Simulation summary

Crystal	Space group	System	Method	Remark	Result
rock salt magnesium oxide	-	substitutional N impurity at the O site (N_O), in its lowest form at each charge	r2SCAN meta-GGA	the supercell may bias an open shell's anisotropy; not checked against measurements	lowest principal value of the force dipole tensor at defect charge q = 0 (positive when it dilates the crystal) -0.8 eV; second-largest principal component of the elastic dipole tensor for charge state 0 (positive if the defect expands the lattice) 5.2 eV; largest principal value of the elastic dipole tensor in charge state 0 (positive for lattice expansion) 5.2 eV
HfSiO4	I41/amd	Sn on Hf's site, in its lowest form at each charge	HSEsol	not checked against measurements	lowest principal value of the force dipole tensor at defect charge q = 0 (positive when it dilates the crystal) -2.9 eV; second-largest principal component of the elastic dipole tensor for charge state 0 (positive if the defect expands the lattice) -2.9 eV; largest principal value of the elastic dipole tensor in charge state 0 (positive for lattice expansion) 0.6 eV
β-silicon nitride	-	Si-on-N antisite defect (Si_N), in its lowest form at each charge	r2SCAN meta-GGA	not checked against measurements	lowest eigenvalue of the elastic dipole tensor in charge state +1, with the Fermi level at the VBM (positive for lattice expansion) 3.6 eV; elastic dipole tensor, middle principal component, q = +1, EF at VBM, positive if the defect expands the lattice 34.2 eV; largest principal elastic dipole component, q = +1, Fermi level referenced to and set at the VBM (positive sign for lattice dilation) 34.2 eV
alpha-alumina	R-3c, no. 167	vacancy–H defect pair (V_Al–H_i), in its lowest form at each charge	HSEsol	not checked against measurements	lowest eigenvalue of the elastic dipole tensor in charge state -2, with the Fermi level at the VBM (positive for lattice expansion) -2.0 eV; elastic dipole tensor, middle principal component, q = -2, EF at VBM, positive if the defect expands the lattice 8.8 eV; largest principal elastic dipole component, q = -2, Fermi level referenced to and set at the VBM (positive sign for lattice dilation) 13.1 eV
wurtzite gallium nitride	-	Li interstitial defect (Li_i), in the lowest form on its migration path	HSE06 hybrid DFT	not checked against measurements	lowest eigenvalue of the elastic dipole tensor in charge state +1, with the Fermi level at the VBM (positive for lattice expansion) 4.3 eV; elastic dipole tensor, middle principal component, q = +1, EF at VBM, positive if the defect expands the lattice 7.1 eV; largest principal elastic dipole component, q = +1, Fermi level referenced to and set at the VBM (positive sign for lattice dilation) 7.1 eV
hexagonal close-packed ruthenium	-	Cr–vacancy defect pair (Cr_Ru–V_Ru), in the lowest form on its migration path	RPBE	a rival form or path lies close; the same calculation in PBEsol missed its lab check	lowest principal elastic dipole moment (positive sign: defect expands the lattice) -11.2 eV; intermediate eigenvalue of the elastic dipole tensor (positive for lattice expansion) -10.6 eV; maximum eigenvalue of the elastic dipole tensor Pij (positive = expansive) -10.6 eV
polar orthorhombic hafnium oxide	Pca2_1, no. 29	C–H defect pair (C_O–H_i), in its lowest form at each charge	HSE06 hybrid DFT	not checked against measurements	lowest eigenvalue of the elastic dipole tensor in charge state -1, with the Fermi level at the VBM (positive for lattice expansion) 6.4 eV; elastic dipole tensor, middle principal component, q = -1, EF at VBM, positive if the defect expands the lattice 10.1 eV; largest principal elastic dipole component, q = -1, Fermi level referenced to and set at the VBM (positive sign for lattice dilation) 13.5 eV
diamond cubic silicon	-	Ir interstitial defect (Ir_i), in its lowest form at each charge	r2SCAN meta-GGA	-	lowest eigenvalue of the elastic dipole tensor in charge state -1, with the Fermi level at the VBM (positive for lattice expansion) 4.7 eV; elastic dipole tensor, middle principal component, q = -1, EF at VBM, positive if the defect expands the lattice 5.0 eV; largest principal elastic dipole component, q = -1, Fermi level referenced to and set at the VBM (positive sign for lattice dilation) 5.0 eV
cassiterite (tin dioxide)	-	substitutional Ag impurity at the Sn site (Ag_Sn), in its lowest form at each charge	DD-r²SCAN	the supercell may bias an open shell's anisotropy; not checked against measurements	lowest principal value of the force dipole tensor at defect charge q = 0 (positive when it dilates the crystal) -5.0 eV; second-largest principal component of the elastic dipole tensor for charge state 0 (positive if the defect expands the lattice) -2.2 eV; largest principal value of the elastic dipole tensor in charge state 0 (positive for lattice expansion) 3.9 eV
4H-silicon carbide	-	Ir interstitial defect (Ir_i), in its lowest form at each charge	DD-r²SCAN	not checked against measurements	lowest eigenvalue of the elastic dipole tensor in charge state -1, with the Fermi level at the VBM (positive for lattice expansion) 20.9 eV; elastic dipole tensor, middle principal component, q = -1, EF at VBM, positive if the defect expands the lattice 26.7 eV; largest principal elastic dipole component, q = -1, Fermi level referenced to and set at the VBM (positive sign for lattice dilation) 40.9 eV
wurtzite AlN	P63mc	C on N's site next to Li on Al's site, in its lowest form at each charge	r2SCAN meta-GGA	not checked against measurements	lowest eigenvalue of the elastic dipole tensor in charge state -1, with the Fermi level at the VBM (positive for lattice expansion) -4.4 eV; elastic dipole tensor, middle principal component, q = -1, EF at VBM, positive if the defect expands the lattice 15.8 eV; largest principal elastic dipole component, q = -1, Fermi level referenced to and set at the VBM (positive sign for lattice dilation) 15.8 eV
monoclinic IGZO	P2/m, no. 10	vacancy on the In sublattice (V_In), with its cations ordered, in its lowest form at each charge	r2SCAN meta-GGA	a doubtful state; the supercell may bias an open shell's anisotropy; not checked against measurements	lowest principal value of the force dipole tensor at defect charge q = 0 (positive when it dilates the crystal) -0.7 eV; second-largest principal component of the elastic dipole tensor for charge state 0 (positive if the defect expands the lattice) 2.2 eV; largest principal value of the elastic dipole tensor in charge state 0 (positive for lattice expansion) 11.2 eV
zinc blende aluminum arsenide	F-43m, no. 216	substitutional O impurity at the As site (O_As), in its lowest form at each charge	DD-r²SCAN	not checked against measurements	lowest principal value of the force dipole tensor at defect charge q = 0 (positive when it dilates the crystal) -15.3 eV; second-largest principal component of the elastic dipole tensor for charge state 0 (positive if the defect expands the lattice) -15.3 eV; largest principal value of the elastic dipole tensor in charge state 0 (positive for lattice expansion) -1.2 eV
α-quartz silica	-	P–O defect pair (P_Si–O_i), in its lowest form at each charge	DD-r²SCAN	not checked against measurements	lowest eigenvalue of the elastic dipole tensor in charge state -1, with the Fermi level at the VBM (positive for lattice expansion) -3.5 eV; elastic dipole tensor, middle principal component, q = -1, EF at VBM, positive if the defect expands the lattice 6.5 eV; largest principal elastic dipole component, q = -1, Fermi level referenced to and set at the VBM (positive sign for lattice dilation) 7.6 eV
monoclinic HZO	Pc, no. 7	vacancy–H defect pair (V_O–H_i), an ordered alloy, in its lowest form at each charge	HSE06 hybrid DFT	not checked against measurements	lowest eigenvalue of the elastic dipole tensor in charge state -1, with the Fermi level at the VBM (positive for lattice expansion) -3.3 eV; elastic dipole tensor, middle principal component, q = -1, EF at VBM, positive if the defect expands the lattice -1.3 eV; largest principal elastic dipole component, q = -1, Fermi level referenced to and set at the VBM (positive sign for lattice dilation) 8.2 eV
zincite (zinc oxide)	-	N–vacancy defect pair (N_O–V_Zn), in its lowest form at each charge	HSE06 hybrid DFT	not checked against measurements	lowest eigenvalue of the elastic dipole tensor in charge state -2, with the Fermi level at the VBM (positive for lattice expansion) 1.7 eV; elastic dipole tensor, middle principal component, q = -2, EF at VBM, positive if the defect expands the lattice 3.8 eV; largest principal elastic dipole component, q = -2, Fermi level referenced to and set at the VBM (positive sign for lattice dilation) 4.2 eV